Calculated properties

DFT (r2SCAN) run on Zn2Hg2S3Se (space group P3m1, #156) (remark: doubtful: it includes the strain energy of another functional's geometry) finished: formation energy per atom = -0.52 eV/atom
SevenNet-l3i5 (machine-learned potential) run on NaO3Br (space group P213, #198) finished: formation energy per atom = -0.61 eV/atom [observed: formation enthalpy -334 kJ/mol (298 K)]
SevenNet-l3i5 (machine-learned potential) run on ordered Ga0.75Al0.25Sb (space group Pc, #7) finished: formation energy per atom = -0.14 eV/atom
SevenNet-0 (machine-learned potential) run on CrMo5N6 (space group C2/m, #12) finished: formation energy per atom = -0.47 eV/atom